formula	space group	case	theory	remark	result
HfOsP	P31m	neutral Os-on-Hf antisite, 27-atom cell	MS2	-	average DOS within approximately ±0.4 eV of the Fermi level 0.413 states/eV per atom
La2PdAl6	#164	(10-10) face, film thickness 15.7 Å	DFT (PBEsol)	-	E_surf 1.08 J/m²
Pd8InSn2	#71	neutral Pd(Sn), 33 atoms per supercell, pure elements as reference	r2SCAN meta-GGA	-	formation energy 2.22 eV
TaNbMoP3	#38	neutral Mo(Ta), cell size N_atoms = 30	r2SCAN meta-GGA	-	average DOS within approximately ±0.4 eV of the Fermi level 0.330 states/eV per atom
Sn3GeSi6	#8	Pb(Sn) (site 1 of 3), 1 out of 9	N12	-	substitution energy 0.83 eV
Cr8Ru	#139	-	HSE06 hybrid DFT	doubtful: it includes the strain energy of another functional's geometry	formation energy 0.96 eV atom⁻¹
Y4IrTe3	#65	neutral Va(Y) (next to 1 Ir and 5 Te), cell size N_atoms = 32	r2SCAN meta-GGA	-	average displacement of first-nearest-neighbor atoms away from the defect site -0.035 Å; maximum atomic displacement in the host lattice 0.239 Å
SrMgPd2Ga	#119	(100) face, film thickness 8.4 Å	mBEEF	doubtful	average DOS within approximately ±0.2 eV of the Fermi level 0.508 states/eV per atom
Ca2MgSbBi	Cmc21	-	HSE06 hybrid DFT	-	formation energy -0.94 eV atom⁻¹
Ga4GeSb2Te	I-42m	Sn substituting for Sb, 1 in 10	r²SCAN+rVV10	doubtful	substitution energy 0.78 eV
Ta2NbWC2	#156	(11-20) face, film thickness 7.7 Å	r²SCAN+SOC	doubtful: it includes the strain energy of another functional's geometry	E_surf 3.56 J/m²
La2ScTiO6	#14	(010) face, film thickness 11.3 Å	WC	-	max. atomic spin moment m_s 0.701 μB
EuFe4P12	Im-3	Cr substituting for Fe, 1 in 8	OFR2	-	average DOS within approximately ±0.4 eV of the Fermi level 0.533 states/eV per atom; spin polarization near E_F 40.01 %; total magnetization of the cell 15.02 μB; max. atomic spin moment m_s 6.190 μB
Pd3Cu13	#38	neutral Cu(Pd) (next to 11 Cu and 1 Pd), Pd-rich limit, 32-atom supercell	DFT (PBEsol)	-	formation energy 0.43 eV
P4N3Cl11	R3	O substituting for N, 1 in 6	r²SCAN+rVV10	-	total magnetization of the cell 1 μB; max. atomic spin moment m_s 0.215 μB
NaLi2LaP2	P-3m1	(11-20) surface, 10.7 Å film	r²SCAN+SOC	doubtful: it includes the strain energy of another functional's geometry	E_surf 0.96 J/m²
SrNbO3	Pnma	(001) surface, 8.5 Å film	HSE06 hybrid DFT	-	calculated band gap E_g 0.00 eV
TaWMo2N4	#5	neutral Va(Mo) (site 1 of 2), 24 atoms per supercell, pure elements as reference	HSE06 hybrid DFT	doubtful: it includes the strain energy of another functional's geometry	formation energy -1.78 eV
Hf9TiN4	#1	dopants on mutually distant sites	HSE06 hybrid DFT	doubtful: it includes the strain energy of another functional's geometry	pairwise interaction energy ΔE_int (positive = repulsive) -0.042 eV
W2P3	#12	neutral O(i), cell size N_atoms = 30	r2SCAN meta-GGA	-	maximum atomic displacement in the host lattice 0.851 Å
Ti2NbRu6Al3	#164	-	HSE06 hybrid DFT	-	average DOS within approximately ±0.4 eV of the Fermi level 0.546 states/eV per atom
MgCdZn2O4	#6	N(O) (next to 2 Cd, 1 Mg and 1 Zn), doped with 25% nitrogen	r2SCAN meta-GGA	-	lattice parameter along the a axis 5.462 Å; b lattice parameter 3.219 Å; cell length c 5.893 Å; mean dopant-site bond length (CN = 4) 2.058 Å; volumetric strain based on volume per atom 0.530 %
LuPt2Si2	#129	-	GAM	-	average DOS within approximately ±0.4 eV of the Fermi level 0.455 states/eV per atom
CrGa2AlO6	#146	neutral Al(Cr), cell size N_atoms = 40	DFT (PBEsol)	-	calculated maximum gap around the Fermi energy 1.862 eV; calculated occupied-unoccupied gap 1.862 eV